DFT results

DD-RSH-CAM gives a Ge-on-Hf antisite defect in Ge2HfO6 in C2/c, No. 15 (remark: further charges may be stable) a transition level ε(+2/+1) measured from the VBM of 1.36 eV, a transition level ε(+2/+1) measured down from the CBM of 6.78 eV, a transition level ε(+1/0) measured from the VBM of 2.27 eV, a donor ionization energy (+1/0) of 5.87 eV, a transition level ε(0/-2) measured from the VBM of 6.53 eV and a transition level ε(0/-2) measured down from the CBM of 1.61 eV. r²SCAN with HSE06 band edges predicts that a native N interstitial in Hf2N2Se in P6_3/mmc, No. 194 has a transition level ε(+1/-1) measured from the VBM of 0.46 eV, a transition level ε(+1/-1) measured down from the CBM of 1.01 eV, a transition level ε(-1/-3) measured from the VBM of 1.10 eV and a transition level ε(-1/-3) measured down from the CBM of 0.37 eV. hybrid DFT (HSE06) gives Se-site N in CuKSe3Zr in Cmcm, No. 63 (site 8f at 0 0.38 0.55) an acceptor ionization energy (0/-1) of 0.00 eV and a transition level ε(0/-1) measured down from the CBM of 1.01 eV. hybrid DFT (HSE06) gives As-site Mo in AsMg2N3 in Cmc2_1, No. 36 a transition level ε(+1/0) measured from the VBM of 2.20 eV, a donor ionization energy (+1/0) of 1.91 eV, an acceptor ionization energy (0/-1) of 3.79 eV and a transition level ε(0/-1) measured down from the CBM of 0.31 eV. r²SCAN with HSE06 band edges gives Y on Ca's site in Ca2Sn in Pnma (site 4c at 0.16 0.25 0.57) (remark: further charges may be stable) a transition level ε(+1/0) measured from the VBM of 0.39 eV and a donor ionization energy (+1/0) of 0.01 eV. r²SCAN with HSE06 band edges predicts that Se-site F in Mg2SSe2Zn in Cmc2_1, No. 36 has a transition level ε(+1/0) measured from the VBM of 2.66 eV and a donor ionization energy (+1/0) of 0.88 eV. r²SCAN with HSE06 band edges predicts that P-site Si in IrP2 (iridium diphosphide) in P2_1/c, No. 14 (site 4e at 0.34 0.62 0.13) has an acceptor ionization energy (0/-1) of 0.02 eV and a transition level ε(0/-1) measured down from the CBM of 1.15 eV. PBE0 gives an interstitial H atom neighboring O-site N in hexagonal lanthanum(III) oxide (remark: the host may rearrange around N_O–H_i(+2)) a transition level ε(+2/0) measured from the VBM of 1.93 eV.